Computed values

Within r²SCAN, Ba5 N5 P1 (No. 12) is found to have an avg. Bader charge (Ba) of 1.27 e, an avg. Bader charge (P) of 3.40 e and an avg. Bader charge (N) of -1.95 e.
Within r2SCAN+U, Ca1 Cu1 O12 P4 (No. 15) is found to have an avg. Bader charge (Ca) of 1.69 e, an avg. Bader charge (Cu) of 1.41 e, an avg. Bader charge (P) of 3.88 e and an avg. Bader charge (O) of -1.55 e.
Cu2 Pd6 Zn1 (No. 69) was studied in r²SCAN, where its avg. Bader charge (Pd) equals -0.17 e, its avg. Bader charge (Cu) equals 0.25 e and its avg. Bader charge (Zn) equals 0.55 e.
Cd2 Sr1 (No. 74) was studied in r²SCAN, where its avg. Bader charge (Sr) equals 1.34 e and its avg. Bader charge (Cd) equals -0.67 e.
Within r²SCAN, YAg3Ga3 (P21/m) is found to have an avg. Bader charge (Y) of 1.64 e, an avg. Bader charge (Ag) of -0.33 e and an avg. Bader charge (Ga) of -0.22 e.
Cr2 In1 Te8 V2 (No. 44) was studied in r2SCAN+rVV10, where its avg. Bader charge (In) equals 0.77 e, its avg. Bader charge (Cr) equals 0.99 e, its avg. Bader charge (V) equals 1.16 e and its avg. Bader charge (Te) equals -0.63 e.
PtGe2 (Pnnm) was studied in r²SCAN, where its avg. Bader charge (Pt) equals -0.79 e and its avg. Bader charge (Ge) equals 0.40 e.
Within r²SCAN, Ge1 Mn1 O1 (No. 1) is found to have an avg. Bader charge (Mn) of 1.29 e, an avg. Bader charge (Ge) of 0.01 e and an avg. Bader charge (O) of -1.30 e.
Within r²SCAN, Al1 Mn1 Zr1 (No. 38) is found to have an avg. Bader charge (Zr) of 1.11 e, an avg. Bader charge (Mn) of -0.77 e and an avg. Bader charge (Al) of -0.33 e.
F6 Mg1 Re1 (No. 148) was studied in r²SCAN, where its avg. Bader charge (Mg) equals 1.81 e, its avg. Bader charge (Re) equals 2.59 e and its avg. Bader charge (F) equals -0.73 e.
Al1 Ga3 Sc5 (No. 193) was studied in r²SCAN, where its avg. Bader charge (Sc) equals 1.35 e, its avg. Bader charge (Ga) equals -1.98 e and its avg. Bader charge (Al) equals -0.81 e.
C$_{10}$H$_{12}$F$_6$O$_6$ (No. 4) was studied in r2SCAN+rVV10, where its avg. Bader charge (C) equals 0.92 e, its avg. Bader charge (H) equals 0.17 e, its avg. Bader charge (O) equals -1.19 e and its avg. Bader charge (F) equals -0.68 e.